Simulation summary

PBEsol run on fcc Pd, substitutional Ti (Ti_Pd), 1 in every 27 substituted finished: density of states within about 0.4 eV of the Fermi energy = 1.419 states/eV per atom
r²SCAN+SOC run on rhombohedral Hf2WAl3 [R-3m] finished: density of states within about 0.4 eV of the Fermi energy = 0.561 states/eV per atom
r²SCAN+D3(BJ) run on orthorhombic NbMoS4 [Pmmn] finished: density of states within about 0.4 eV of the Fermi energy = 0.481 states/eV per atom
HSE06 run on orthorhombic La3SnSb2 [Immm] finished: density of states within about 0.4 eV of the Fermi energy = 0.458 states/eV per atom
r²SCAN+SOC run on rhombohedral PtPd4Se8 [R-3m], substitutional Mo on the Pd site (Mo_Pd) (site 1 of 2), Mo doping level: 25% finished: density of states within about 0.4 eV of the Fermi energy = 0.522 states/eV per atom
N12 run on Ti3VWC5 [R3m], B substituting for C (site 4 of 5), 1 in 20 finished: density of states within about 0.4 eV of the Fermi energy = 0.367 states/eV per atom
BLYP run on tetragonal Ba2IrGaN [P4/mmm], substitutional Ru on the Ir site (Ru_Ir), 1 in every 6 substituted finished: density of states within about 0.4 eV of the Fermi energy = 0.603 states/eV per atom
r²SCAN+SOC run on rhombohedral LaPdGaAl [R3m], substitutional Ge on the Ga site (Ge_Ga), 1 in every 8 substituted finished: density of states within about 0.4 eV of the Fermi energy = 0.595 states/eV per atom
PBEsol run on tetragonal RhNiCu2 [I-4m2], substitutional Ir on the Rh site (Ir_Rh), 1 in every 8 substituted finished: density of states within about 0.4 eV of the Fermi energy = 1.152 states/eV per atom, spin polarisation near the Fermi level = -25.25 %, total spin moment per cell = 8.666 Bohr magnetons, maximum local spin moment = 0.561 Bohr magnetons
PBEsol run on HfZr3N4 [P-6m2], Ti substituting for Hf, 1 in 4 finished: density of states within about 0.4 eV of the Fermi energy = 0.275 states/eV per atom
HSE12s run on L12 FePd3 [Pm-3m], Na substituting for Pd, 1 in 24 finished: density of states within about 0.4 eV of the Fermi energy = 0.341 states/eV per atom, spin polarisation near the Fermi level = -25.40 %, total spin moment per cell = 36.36 Bohr magnetons, maximum local spin moment = 4.039 Bohr magnetons
rMGGAC run on rhombohedral CrZrCN [R3m], substitutional Hf on the Zr site (Hf_Zr), Hf doping level: 25% (remark: not the ground state) finished: density of states within about 0.4 eV of the Fermi energy = 0.210 states/eV per atom, spin polarisation near the Fermi level = 55.27 %, total spin moment per cell = 11.19 Bohr magnetons, maximum local spin moment = 2.818 Bohr magnetons
LDA run on famatinite Cu3SbS4 [I-42m], Pb substituting for Cu (site 2 of 2), 1 in 12 finished: density of states within about 0.4 eV of the Fermi energy = 0.369 states/eV per atom
r²SCAN run on rhombohedral Sc2SbTe [R-3m], substitutional Zr on the Sc site (Zr_Sc), 1 in every 14 substituted finished: density of states within about 0.4 eV of the Fermi energy = 0.533 states/eV per atom
PBEsol run on cubic MnAl [Pm-3m], substitutional Mg on the Al site (Mg_Al), 1 in every 16 substituted finished: density of states within about 0.4 eV of the Fermi energy = 0.963 states/eV per atom, spin polarisation near the Fermi level = -73.67 %, total spin moment per cell = 30.79 Bohr magnetons, maximum local spin moment = 1.997 Bohr magnetons
HSE06+D3(BJ) run on monoclinic ordered SnS1.25Te0.75 [Pm], neutral S antisite on the Te site (S_Te) (site 2 of 3), supercell of 24 atoms finished: density of states within about 0.4 eV of the Fermi energy = 0.079 states/eV per atom